| formula | case | method | remark | Al 2p BE (vs. E_F, calibrated to one measured line) [eV] |
|---|---|---|---|---|
| TaN(001)–amorphous Al2O3–TaN(001) junction | Al atom (bonded to 4 O at 1.73 to 1.81 Å; 3.4 Å into the amorphous Al2O3 from the electrode's outer plane) in a stack | PBEsol ΔSCF on r²SCAN geometries | atoms' shifts narrowly missed their lab check; one small model of the interface; the stack has a lower, rebuilt form; the oxide's binding energies are probably too high | 75.95 |